With rev-vdW-DF2, we obtain for the sublimation Ir2(cod)2(OEt)2(s) → Ir2(cod)2(OEt)2(g) (molecular crystal, space group P2/c, 2 formula units per primitive cell) (remark: this method missed its lab check on differences between like compounds; this functional's sublimation energies depend on the pseudopotentials) a magnitude of the static lattice energy (vibrations neglected) of 150.7 kJ mol⁻¹, an enthalpy of sublimation at 298 K, estimated as the static sublimation energy minus 2RT of 145.8 kJ mol⁻¹, an energy cost of breaking up the lattice into free molecules without geometry relaxation of 154.3 kJ mol⁻¹ and a single-molecule energy change on optimisation in vacuo from the solid-state geometry of -3.5 kJ mol⁻¹. Calculations on the sublimation Zr2(thd)2(OiPr)6(s) → Zr2(thd)2(OiPr)6(g) (molecular crystal, space group P-1, 1 formula unit per primitive cell, an ordered model of a disordered crystal) with r²SCAN+rVV10//rev-vdW-DF2 (remark: the same calculation in rev-vdW-DF2 missed its lab check on differences between like compounds) yield a magnitude of the static lattice energy (vibrations neglected) of 202.0 kJ mol⁻¹ and an enthalpy change on sublimation at 298 K of 200.2 kJ mol⁻¹. Calculations on solid Ga(C5H7O3)3 (C5H7O3 has SMILES COC(=O)C=C(C)[O-]) (molecular crystal, space group P-1, 2 formula units per primitive cell, hypothetical packing copied from the Al analogue) with r²SCAN-D4//rev-vdW-DF2 (remark: the same calculation in rev-vdW-DF2 missed its lab check on differences between like compounds) yield a magnitude of the static lattice energy (vibrations neglected) of 135.7 kJ mol⁻¹, an enthalpy of sublimation at 298 K, estimated as the static sublimation energy minus 2RT of 130.8 kJ mol⁻¹ and a D4 dispersion contribution to the static sublimation energy of 79.0 kJ mol⁻¹. With r²SCAN-D4//rev-vdW-DF2, we obtain for solid Ru(cod)(C6H4F2) (C6H4F2 has SMILES Fc1ccc(F)cc1) (molecular solid, SG P212121, 4 f.u./primitive cell) (remark: the same calculation in rev-vdW-DF2 missed its lab check on differences between like compounds) a magnitude of the static lattice energy (vibrations neglected) of 95.6 kJ mol⁻¹, an enthalpy of sublimation at 298 K, estimated as the static sublimation energy minus 2RT of 90.7 kJ mol⁻¹ and a D4 dispersion contribution to the static sublimation energy of 60.9 kJ mol⁻¹. With r²SCAN-D4//rev-vdW-DF2, we obtain for the sublimation Sn3(Me)6S3(s) → Sn3(Me)6S3(g) (molecular solid, SG P43212, 4 f.u./primitive cell) (remark: the same calculation in rev-vdW-DF2 missed its lab check on differences between like compounds) a magnitude of the static lattice energy (vibrations neglected) of 108.5 kJ mol⁻¹, an enthalpy of sublimation at 298 K, estimated as the static sublimation energy minus 2RT of 103.5 kJ mol⁻¹ and a D4 dispersion contribution to the static sublimation energy of 70.3 kJ mol⁻¹. Calculations on solid C12H32GeN4 (SMILES CC(C)[NH][Ge]([NH]C(C)C)([NH]C(C)C)[NH]C(C)C) (molecular crystal, space group C2, 1 formula unit per primitive cell, hypothetical packing copied from the Si analogue) with r²SCAN+rVV10//rev-vdW-DF2 (remark: the same calculation in rev-vdW-DF2 missed its lab check on differences between like compounds) yield a magnitude of the static lattice energy (vibrations neglected) of 141.8 kJ mol⁻¹ and an enthalpy of sublimation at 298 K, estimated as the static sublimation energy minus 2RT of 136.9 kJ mol⁻¹. Calculations on the sublimation 1/2 Sn2(NEt2)2(Me)4Cl2(s) → SnC6ClH16N(g) (molecular solid, space group: C2/c, formula units per primitive cell: 4) with r²SCAN-D4//rev-vdW-DF2 (remark: the same calculation in rev-vdW-DF2 missed its lab check on differences between like compounds) yield a magnitude of the static lattice energy (vibrations neglected) of 101.9 kJ mol⁻¹ and an enthalpy of sublimation at 298 K, estimated as the static sublimation energy minus 2RT of 96.9 kJ mol⁻¹. With rev-vdW-DF2, we obtain for solid C4H11ClSi (SMILES C[Si](C)(C)CCl) (molecular crystal, space group Pna21, 4 formula units per primitive cell) (remark: this method missed its lab check on differences between like compounds; this functional's sublimation energies depend on the pseudopotentials) a magnitude of the static lattice energy (vibrations neglected) of 60.9 kJ mol⁻¹, an enthalpy change on sublimation at 298 K of 56.1 kJ mol⁻¹, an energy cost of breaking up the lattice into free molecules without geometry relaxation of 62.0 kJ mol⁻¹ and a single-molecule energy change on optimisation in vacuo from the solid-state geometry of -1.1 kJ mol⁻¹. Calculations on the sublimation 1/2 Al2Br6(s) → AlBr3(g) (molecular crystal, space group P21/c, 2 formula units per primitive cell) with r²SCAN+rVV10//rev-vdW-DF2 (remark: the same calculation in rev-vdW-DF2 missed its lab check on differences between like compounds) yield a magnitude of the static lattice energy (vibrations neglected) of 107.5 kJ mol⁻¹ and an enthalpy change on sublimation at 298 K of 102.8 kJ mol⁻¹. Calculations on the reaction Ta₂Br₁₀(cr) = Ta₂Br₁₀(g) (molecular solid, space group: C2/m, formula units per primitive cell: 3) with r²SCAN-D4//rev-vdW-DF2 (remark: the same calculation in rev-vdW-DF2 missed its lab check on differences between like compounds) yield a magnitude of the static lattice energy (vibrations neglected) of 114.7 kJ mol⁻¹, an enthalpy change on sublimation at 298 K of 109.7 kJ mol⁻¹ and a D4 dispersion contribution to the static sublimation energy of 74.3 kJ mol⁻¹. Calculations on the sublimation 1/2 Y2(C5H4Me)4(OiPr)2(s) → YC15H21O(g) (molecular solid, space group: P21/c, formula units per primitive cell: 2) with r²SCAN-D4//rev-vdW-DF2 (remark: the same calculation in rev-vdW-DF2 missed its lab check on differences between like compounds) yield a magnitude of the static lattice energy (vibrations neglected) of 189.1 kJ mol⁻¹ and an enthalpy of sublimation at 298 K, estimated as the static sublimation energy minus 2RT of 184.1 kJ mol⁻¹. Calculations on solid Ti(C17H29)(C7H7) (C17H29 has SMILES CC(C)c1c[c-](C(C)C)c(C(C)C)c1C(C)C, C7H7 has SMILES C1=CC=C[CH-]C=C1) (hypothetical molecular crystal isostructural with its zirconium counterpart, space group P21/c, 4 formula units per primitive cell) with PBE0-D4//rev-vdW-DF2 (remark: the same calculation in rev-vdW-DF2 missed its lab check on differences between like compounds) yield a magnitude of the static lattice energy (vibrations neglected) of 108.4 kJ mol⁻¹, an enthalpy of sublimation at 298 K, estimated as the static sublimation energy minus 2RT of 103.4 kJ mol⁻¹ and a D4 dispersion contribution to the static sublimation energy of 124.9 kJ mol⁻¹.